Computed values

[r2SCAN+SOC] YGa3Al2 (P-3m1), (11-20) surface, 9.0 Å film (remark: doubtful): density of states within about 0.2 eV of the Fermi energy = 0.594 states/eV per atom
[r²SCAN] Mg2SnGeO6 (C2/m) (remark: doubtful: the cell and its end members may not have kept one structure): enthalpy of mixing ΔH_mix from the Cmcm end members MgGeO3 and MgSnO3 = 12.05 meV/atom
[r²SCAN] Sc5CuS8 (F-43m), neutral Sc vacancy (4-fold site), 28-atom cell, from the pure elements: formation energy = 7.59 eV
[r²SCAN] Pt3Au2Cu4 (C2/m): density of states within about 0.4 eV of the Fermi energy = 0.445 states/eV per atom
[SOGGA11] TiSn2PtSe8 (P2/m), neutral Se-on-Sn antisite (site 2 of 2), 24-atom cell: density of states within about 0.4 eV of the Fermi energy = 0.187 states/eV per atom
[HSE] GeSi7C2 (R3m), neutral C interstitial, 30-atom cell: density of states within about 0.4 eV of the Fermi energy = 0.058 states/eV per atom
[mBEEF] (10-10) BaPd2Ga surface (P63/mmc), film thickness 11.4 Å (remark: doubtful: it includes the strain energy of another functional's geometry): γ_surf = 1.01 J m⁻²
[r²SCAN] Sr2Ag3In6 (P31m), neutral Sr vacancy, 33-atom cell, from the pure elements: formation energy = 2.88 eV